Mn₂ZrTiO₆ (space group R3, #146) | PET-OMat-S (machine-learned potential) (remark: without LO-TO splitting) | maximum zone-center phonon frequency (no LO-TO splitting) 632 cm⁻¹